P42/nmc tetragonal ZrO2 containing 6.25% germanium on the metal sites (zero stress, one Zr30Ge2O64 special quasirandom structure (SQS)) was studied in r2SCAN+rVV10, where its density equals 6.059 g/cm³ and its effective polar phonon frequency equals 233 cm-1.

Within r2SCAN+rVV10, MeSO3H adsorbed on Si(100)-(2×1), with one H on each dimer atom (molecularly adsorbed at 0.85 per nm²) (remark: not checked against measurements) is found to have an adsorption energy (negative if bound) of -0.42 eV.

Within HSE06-D3(BJ)//r2SCAN+rVV10, the reaction [C4H12NSi]* + Mo(CO)6 → [C4H12NSi]Mo(CO)5* + CO at a full inhibitor layer of bis(dimethylamino)dimethylsilane (bound by SiMe2(NMe2)2 + H* → SiC4H12N* + C2H7N; 2.1 per nm²), less one molecule per cell, on amorphous SiO2 with 4.1 OH per nm² (1.45 nm² cell) (remark: not checked against measurements; an unconfirmed saddle; one patch of a glass that a learned potential made; the reference layer relaxed to a lower form; the slab has a lower form) is found to have a transition-state energy (relative to the separated reactants) of 1.17 eV and an activation barrier (from the adsorbed state) of 1.86 eV.

Sc–N bond cleavage in Sc(OH)2(H2O)-NHSc(OH)2(H2O) (a cluster model of ScN) by F⁻ in aqueous solution (3 additional explicit water molecules, 1 M etchant, pathway in which the metal first binds the incoming group) was studied in ωB97M-V/C-PCM//B3LYP-D4 (remark: this method missed its lab check; the metal has fewer neighbors than in many solids, so may react far more easily than its film; the metal may hold too few waters; ωB97M-V's barriers on metals are below measured ones; forms with a further bridge, which can be much lower, were left out), where its Gibbs energy barrier at 25 °C (largest rise from the reactants or any minimum reached first) equals 53.6 kJ/mol and its log10 of the Eyring rate per bond in s⁻¹ (25 °C, 1 mol/L of etchant) equals 3.4.

An O atom (bonded to 3 In; 3.32 Å from the defect) at an O vacancy holding two H (charge 0; as two H on metals; the missing O was bonded to 4 In; nearest metals In at 2.1 Å, In at 2.1 Å, In at 2.3 Å, In at 2.5 Å and In at 3.5 Å) in amorphous In-Zn oxide (In:Zn = 1:1) was studied in LAK on r2SCAN geometries (remark: such values missed their lab check; a learned potential made the glass; includes a lasting rearrangement of the glass), where its quadrupole coupling C_Q of ¹⁷O equals 4.77 MHz.

Within PBE0-D3(BJ) on r2SCAN+rVV10 geometries, one N2 molecule in a-Si:H with 10 at.% H (H12Si108 model) (remark: not checked against measurements; a learned potential made the glass; for the intact gas, which may also react with the glass; may be too low, as a cell with no path isn't counted; in some cells the gas is partly an ion, which semilocal DFT favours) is found to have a barrier to permeation (highest point of the easiest path through the glass, relative to the free gas, median over 3 cells) of 2.43 eV and a barrier to diffusion (highest point of the easiest path through the glass, relative to the lowest site, median over 3 cells) of 2.07 eV.

Tin hopping between interstitial positions in zinc-blende Si0.5Ge0.5 (F-43m) (an ordered alloy, path: the lowest for long-range travel, charge 0) was studied in r2SCAN (remark: a rival form or path lies close; not checked against measurements), where its migration barrier at a hydrostatic volume change of -1.5% equals 1.173 eV, its migration barrier at a hydrostatic volume change of +1.5% equals 1.176 eV, its migration barrier at -2% biaxial strain in the (001) plane in the most favourable orientation equals 1.116 eV, its migration barrier at +2% biaxial strain in the (001) plane in the most favourable orientation equals 1.109 eV, its migration barrier at -1% strain under uniaxial stress along [110] in the most favourable orientation equals 1.132 eV and its migration barrier at +1% strain under uniaxial stress along [110] in the most favourable orientation equals 1.126 eV.

Pca2_1 ZrO2:(La,Ce) with 6.25% La and 3.12% Ce on the cation sublattice and 1.56% charge-compensating V_O on the O sublattice (zero stress, single Zr29La2CeO63 SQS, homogeneous polarization switching via the tetragonal phase) was studied in HSE06 on r2SCAN+rVV10 geometries (remark: not checked against measurements), where its switching barrier equals 31.9 meV per formula unit.

The vacancy–zirconium complex (Vac_Co–Zr_Co) in fluorite-type cobalt disilicide (most stable configuration on the diffusion path) was studied in PBEsol (remark: a rival form or path lies close; not checked against measurements), where its relaxation volume equals 11.5 Å³.

Within PBEsol (partly with r2SCAN force constants) + T-matrix and Boltzmann transport, gallium-site tungsten (W_Ga) in gallium mononitride (charge state +3, free-carrier scattering neglected, defect concentration 1 × 10²⁰ cm⁻³) (remark: the same calculation in r2SCAN missed its lab check on dopants that give free carriers; from a small supercell, whose images affect the defect strongly) is found to have a mean phonon-defect scattering rate from the mass change alone (1 THz) of 0.15 ns⁻¹, a mean phonon-defect scattering rate from the mass change alone (1.5 THz) of 0.95 ns⁻¹, a mean phonon-defect scattering rate from the mass change alone (2 THz) of 4.4 ns⁻¹, a mean phonon-defect scattering rate from the mass change alone (3 THz) of 88 ns⁻¹, a mean phonon-defect scattering rate from the mass change alone (4 THz) of 64 ns⁻¹ and a mean phonon-defect scattering rate from the mass change alone (6 THz) of 31 ns⁻¹.

the reaction of adsorbed cyclopentadienyl to give adsorbed CHCHCHCHCH on the (110) surface of tungsten was studied in rev-vdW-DF2 (remark: this method missed its lab check), where its activation barrier from the adsorbed reactant equals 0.48 eV.

Within HSE06 on r2SCAN geometries, an O atom (bonded to 3 In and 1 Zn; 3.90 Å from the defect) at an O vacancy holding two H (charge 0; as two H on metals; the missing O was bonded to 2 In and 1 Ga; nearest metals Ga at 1.8 Å, In at 2.1 Å, In at 2.4 Å, Ga at 3.4 Å and Zn at 3.5 Å) in amorphous phase of In-Ga-Zn-O with 3:1:2 cation stoichiometry (remark: such values missed their lab check; a learned potential made the glass; the sign means little, as η is near 1) is found to have a quadrupole coupling C_Q of ¹⁷O of -3.15 MHz.

gaseous SiH2(AsH3) (name: (arsine)dihydridosilicon) was studied in binary-encounter-Bethe (BEB) theory on Hartree-Fock orbitals with an ωB97M-V threshold (remark: not checked against measurements), where its peak total electron-impact ionization cross section equals 10.1 Å² and its electron energy at the peak of the ionization cross section equals 54 eV.

An O atom (bonded to 2 Si at 1.59 to 1.72 Å with an angle of 130°; 2.3 Å from the defect's centre; 1.2 Å into the amorphous SiO2 from the interface) at interstitial H (charge -1; 0.1 Å into the Si from the interface) in a stack of SiO2 on Si(110) was studied in HSE06 (remark: one small model of the interface), where its intrinsic-atomic-orbital (IAO) charge of O (ground state) equals -0.95 e.

The reaction O-H* + Ru(EtCp)2 → O-Ru(EtCp)* + EtCpH (Ru(EtCp)2 = bis(ethylcyclopentadienyl)ruthenium) at a full inhibitor layer of butylphosphonic acid (bound by BuPO3H2 + OH* → PC4H10O3* + H2O; 1.4 per nm²), less one molecule per cell, on amorphous WO3 with an OH density of 4.1 nm⁻², as a model of native W oxide (lateral cell area 1.46 nm², under 10 Pa of gas) was studied in transition-state theory on rev-vdW-DF2//r2SCAN+rVV10 (remark: not checked against measurements; from a constrained structure, not a true saddle; one patch of a glass that a learned potential made; the separated products may be too high; with estimated vibrations), where its log10 of the net rate per site in s⁻¹, ignoring competing reactions (150 °C) equals -2.6, its log10 of the net rate per site in s⁻¹, ignoring competing reactions (250 °C) equals -1.6 and its log10 of the net rate per site in s⁻¹, ignoring competing reactions (350 °C) equals -1.4.

Within LDA, wurtzite-structure AlN with 20.8% of its cation sites occupied by B (no applied stress, one SQS realization with cell contents Al38B10N48, uniformly poled (one domain)) (remark: not checked against measurements) is found to have an elastic constant C11 of 440 GPa, an elastic constant C12 of 155 GPa, an elastic constant C13 of 126 GPa, an elastic constant C33 of 410 GPa and an elastic constant C44 of 131 GPa.

Within RPBE on rescaled rev-vdW-DF2 geometries, Ir(211) (stepped surface) with In on one top-plane Ir site (remark: the same calculation in rev-vdW-DF2 missed its lab check on pure metals) is found to have a substitution energy (In taken from gaseous InH3 minus 3/2 H2, Ir returned to solid Ir) of -3.46 eV and a segregation energy (from the like site 4.6 Å deep, negative if this site is favored) of -2.65 eV.

Within DD-PBE0 on HSE06 geometries, the hydrogen–vacancy complex (H_i–Vac_C) in 4H-carborundum (4H polytype, charge 0, spin 1/2, on the quasi-cubic site of C, about Cs symmetry, nucleus: Si with 4 C at 1.88 to 1.91 Å, 6.25 Å from the atom with the most spin) is found to have a net spin on the atom (in its Voronoi cell) of 0.013 electrons.

Within binary-encounter-Bethe (BEB) theory on Hartree-Fock orbitals with an ωB97M-V threshold, gaseous Fe(CO)2(NO) (name: dicarbonyl(nitrosyl)iron) (remark: not checked against measurements; its ionization threshold is unsure; Hartree-Fock's electronic state may differ from DFT's; spin-contaminated) is found to have a peak total electron-impact ionization cross section of 10.4 Å² and an electron energy at the peak of the ionization cross section of 102 eV.

Within RPBE//rev-vdW-DF2, CH3C(CH2)OH adsorbed on Ru(10-15) (remark: the same calculation in rev-vdW-DF2 missed its lab check on binding energies) is found to have a harmonic free energy of adsorption at 10 Pa (200 °C) of 0.46 eV, a harmonic free energy of adsorption at 10 Pa (300 °C) of 0.73 eV and a harmonic free energy of adsorption at 10 Pa (400 °C) of 0.99 eV.

Within r2SCAN, vacancy-assisted diffusion of substitutional boron on yttrium sites in cubic yttrium sesquioxide (Ia-3) (path: the lowest for long-range travel, charge -3) (remark: a rival form or path lies close; not checked against measurements) is found to have a migration volume (positive if pressure raises the barrier) of 4.2 Å³, a slope of the migration barrier with tensile biaxial strain in the (001) plane (minimum over orientations) of -318 meV/%, a slope of the migration barrier with tensile biaxial strain in the (001) plane (maximum over orientations) of 112 meV/%, a slope of the migration barrier with tensile strain under uniaxial stress along [110] (minimum over orientations) of -242 meV/% and a slope of the migration barrier with tensile strain under uniaxial stress along [110] (maximum over orientations) of 94 meV/%.

Within RPBE//rev-vdW-DF2, CH2NCH2 adsorbed on the Cu (111) facet (remark: the same calculation in rev-vdW-DF2 missed its lab check) is found to have a formation energy (against CH4(g), NH3(g) and H2(g)) of 4.29 eV.

An O atom (bonded to 2 In and 1 Zn at 1.90 to 2.12 Å) in amorphous In-Ga-Zn oxide (In:Ga:Zn = 10:1:1) (defect-free, quenched sample 1) was studied in HSE06 on r2SCAN geometries (remark: such values missed their lab check; a learned potential made the glass), where its quadrupole coupling C_Q of ¹⁷O equals -4.26 MHz.

the gas-phase dissociative electron attachment e⁻ + NbO2Cl → NbOCl + O⁻ was studied in CCSD(T)//ωB97X-D3(BJ) (remark: not checked against measurements; some of this molecule's thresholds have a large triples correction), where its thermochemical threshold energy at 0 K equals 5.49 eV.

substitutional F at the O site in a-InGaZnO with In:Ga:Zn = 2:3:1 (where the host O had one 1.83 Å bond to Ga and two bonds to In of 2.01 and 2.33 Å) was studied in HISS (remark: a learned potential made the glass; not checked against measurements; one site in one model), where its reaction energy of filling the O vacancy (negative if favourable) (from ½F2, charge 0 when empty and +1 when filled, Fermi level at the conduction band minimum) equals -3.26 eV and its reaction energy of filling the O vacancy (negative if favourable) (from ½F2, charge +2 when empty and +1 when filled, Fermi level at the conduction band minimum) equals -5.72 eV.

[WOF3(H2O)2] in water (distorted octahedral geometry, doublet spin state) was studied in ωB97M-V/SMD//B3LYP-D4 with no outer waters, where its intrinsic atomic orbital charge on W equals 2.03 e, its mean intrinsic atomic orbital charge per F ligand equals -0.59 e, its intrinsic atomic orbital charge on the oxo ligand equals -0.63 e, its mean intrinsic atomic orbital charge per water ligand equals 0.19 e, its intrinsic atomic orbital charge on the most positive H equals 0.456 e and its spin population on W equals 0.93.

The molybdenum interstitial (Mo_i) in zinc monoxide was studied in r2SCAN (remark: the spin is unsure; a lower state may be missing; this charge state isn't settled), where its local moment on the Mo atom (charge +3, in its PAW sphere) equals 2.44 μB.

The etch step (*N)3Si(NH2) + HF(g) → (*N)3SiF + NH3(g) (HF replacing NH2) on NH2/NH-terminated a-Si3N4 (4.3 NH2 nm⁻², 4.3 NH nm⁻²) (at the Si atom initially coordinated to four N atoms at 1.73, 1.73, 1.79 and 1.79 Å, breaking the 1.73 Å bond, 1.16 nm² supercell) was studied in r2SCAN+rVV10 (remark: its edge-sharing tetrahedra may be unusually reactive; one patch of a glass that a learned potential made; one site of one small amorphous model; the surface is metastable, as it has a lower form), where its highest occupied level of the slab (after the step, with any gaseous product gone, relative to vacuum) equals -4.91 eV, its lowest unoccupied level of the slab (after the step, with any gaseous product gone, relative to vacuum) equals -1.03 eV and its change in the cell's outward dipole (after the step, with any gaseous product gone, from the surface before the step) equals -0.25 e Å.

CH2CC* dissociation to CHCC* + H* on Ni-terminated δ-Ni2Si(100) (cell axes ordered b < a < c) was studied in RPBE//rev-vdW-DF2 (remark: not checked against measurements), where its reaction energy (each species adsorbed separately) equals 0.45 eV.

Within B3LYP-D4/C-PCM, the first transition state in the aqueous cleavage of the Si-H bond of Si(GeH3)2(OH)-H (a cluster model of SiGe) by water (3 further explicit waters, in pure water, associative path; at this point: Si-O forms and 2 H transfers) is found to have a Si-H distance (bond to the leaving group) of 1.492 Å, a magnitude of the imaginary frequency of 559 cm-1, a Si-O distance (forming bond) of 1.804 Å and an angle between the forming bond and the bond to the leaving group of 92 degrees.

Within ωB97M-V/SMD//B3LYP-D4 with no outer waters, the aqueous conversion of [Ru(HO2)(OH)4(H2O)]⁻ (octahedral, triplet, ligand bound by 1 O, protonated at O) to [Ru(O2)(OH)3(H2O)]⁻ (trigonal bipyramidal, singlet, ligand bound by 1 O) (balanced by liquid water; ligand, in any protonation state: peroxide) (remark: not checked against measurements) is found to have a standard Gibbs energy change at 25 °C of 19.7 kJ/mol.

Within RPBE//rev-vdW-DF2, the reaction CH3CH(C)NCHCNCCH* → CH3CH(C)NCHCNC* + CH* on Ni(111) (remark: the saddle has no imaginary mode on a rigid slab; the surface itself rearranges) is found to have an activation barrier from the adsorbed reactant of 0.86 eV.